[r²SCAN-D4//ωB97X-D3(BJ)] vapor-phase elimination of atomic F from FCN to give CN, parent molecule: cyanogen fluoride (remark: not checked against measurements): BDE(0 K) = 5.29 eV
[B2GP-PLYP-D3(BJ)//ωB97X-D3(BJ)] gas-phase dissociation TeH(NHMe) → TeH + NHMe (remark: not checked against measurements): BDE(0 K) = 1.86 eV
[ωB97M-V//ωB97X-D3(BJ)] gas-phase dissociation Ru(MeCp)H → Ru(MeCp) + H (remark: not checked against measurements): BDE(0 K) = 3.21 eV
[B2GP-PLYP-D3(BJ)//ωB97X-D3(BJ)] the gas-phase dissociation LaI2(OH) → LaI(OH) + I (remark: not checked against measurements): BDE(0 K) = 3.96 eV
[r²SCAN-D4//ωB97X-D3(BJ)] gas-phase dissociation SiMe3(dmp) → SiMe2(dmp) + CH3, dmp: 3-dimethylaminopropyl (remark: not checked against measurements): BDE(0 K) = 3.57 eV
[B2GP-PLYP-D3(BJ)//ωB97X-D3(BJ)] vapor-phase elimination of atomic F from SnF₃(NH₂) to give SnF₂(NH₂) (remark: not checked against measurements): BDE(0 K) = 4.60 eV
[B2GP-PLYP-D3(BJ)//ωB97X-D3(BJ)] vapor-phase elimination of atomic H from SeH(CF₃) to give Se(CF₃) (remark: not checked against measurements): BDE(0 K) = 3.20 eV
[ωB97M-V//ωB97X-D3(BJ)] vapor-phase elimination of atomic Br from SbClBr to give SbCl (remark: not checked against measurements): BDE(0 K) = 2.61 eV
[B2GP-PLYP-D3(BJ)//ωB97X-D3(BJ)] vapor-phase elimination of atomic H from SO(OH)₂ to give SO₂(OH), parent molecule: sulfurous acid (remark: not checked against measurements): BDE(0 K) = 3.61 eV
[CCSD(T)//ωB97X-D3(BJ)] vapor-phase elimination of atomic O from ReOF₃ to give ReF₃ (remark: not checked against measurements): BDE(0 K) = 6.20 eV
[r²SCAN-D4//ωB97X-D3(BJ)] cleavage of the Sb(SiH₃)–SiH₃ bond in gas-phase Sb(SiH₃)₂ (remark: not checked against measurements): BDE(0 K) = 2.25 eV
[ωB97M-V//ωB97X-D3(BJ)] gas-phase dissociation As2 → As + As, parent molecule: diarsenic (remark: not checked against measurements): BDE(0 K) = 3.63 eV
[r²SCAN-D4//ωB97X-D3(BJ)] the gas-phase dissociation AlCl3(NMe3) → AlCl3 + NMe3 (remark: not checked against measurements): BDE(0 K) = 1.85 eV
[ωB97M-V//ωB97X-D3(BJ)] vapor-phase elimination of atomic Cl from TiHCl₃ to give TiHCl₂ (remark: not checked against measurements): BDE(0 K) = 3.99 eV
[CCSD(T)//ωB97X-D3(BJ)] vapor-phase elimination of atomic Br from IrO₂Br₂ to give IrO₂Br (remark: not checked against measurements; some of this molecule's thresholds have a large triples correction): BDE(0 K) = 0.70 eV
[r²SCAN-D4//ωB97X-D3(BJ)] gas-phase dissociation GaMeEt → GaMe + C2H5 (remark: not checked against measurements): BDE(0 K) = 1.20 eV